{"formula": "Sc3NiIr2Sn3", "sg": "P-62m", "xc": "r2SCAN", "field gradient Vzz (Ir) [×10²¹ V/m²]": 34.5, "field gradient's asymmetry (Ir)": 0.00, "quadrupole coupling size (Ir) [MHz]": 680, "highest NQR line (Ir) [MHz]": 340}
{"formula": "Y2PtSb", "sg": "Amm2", "xc": "r²SCAN+rVV10", "field gradient Vzz (Pt) [×10²¹ V/m²]": -6.61, "field gradient's asymmetry (Pt)": 0.09}
{"formula": "AuTeI", "sg": "P21/c", "xc": "r²SCAN+rVV10", "field gradient Vzz (Au) [×10²¹ V/m²]": 19.6, "field gradient's asymmetry (Au)": 0.28, "quadrupole coupling size (Au) [MHz]": 259, "highest NQR line (Au) [MHz]": 131}
{"formula": "SrPt2ZnIn", "sg": "I-4m2", "xc": "r2SCAN", "field gradient Vzz (Pt) [×10²¹ V/m²]": -19.0, "field gradient's asymmetry (Pt)": 0.25}